Calculated properties

At the r²SCAN level, TaSi5C3Ge3 (Cm) shows an avg. NN distance at the Ta site (4 neighbors) of 2.414 angstrom.